Computed values

Calculations on ScAlGa6O12 (space group P1) with PBE (remark: doubtful: the cell and its end members may not have kept one structure) yield a mixing enthalpy with respect to Cm ScGa3O6 and Cm AlGa3O6 of 0.511 meV per atom.

With r2SCAN, we obtain for ordered Ga0.6In0.4As0.2Sb0.8 (space group Cm) a mean atomic volume of 30 Å3/atom.

With PBE+D3(BJ), we obtain for a cadmium-on-thallium substitution in a sheet of TlGaSSe (11.1% Cd) a calculated widest band gap in the vicinity of the Fermi level of 0.523 eV and a calculated gap between the highest occupied and lowest unoccupied levels of 0.000 eV.

With r2SCAN+SOC, we obtain for IrPtPd2Si4 (space group Pm) (remark: doubtful: it includes the strain energy of another functional's geometry) a ΔH_f of -0.6 eV/atom.

Calculations on a (001) slab of PtS2 (space group Pnnm) (5.5 Å film) with revPBE yield a density of states within about 0.2 eV of the Fermi energy of 0.672 states/eV per atom.

Calculations on Si substituting for As (site 3 of 4) in Al6PAs4Sb (space group P3m1) (1 in 16) with PET-MAD-S 1.6 (machine-learned potential) yield a substitution energy E_sub of 2.1 eV.

With r2SCAN, we obtain for a phosphorus-on-boron substitution in Ni2B (space group I4/mcm) (1 in 8) a density of states within about 0.4 eV of the Fermi energy of 0.599 states/eV per atom.

With PBEsol, we obtain for Ga substituting for Si in TiTaSi2 (space group P-6m2) (1 in 18) a density of states within about 0.4 eV of the Fermi energy of 0.500 states/eV per atom.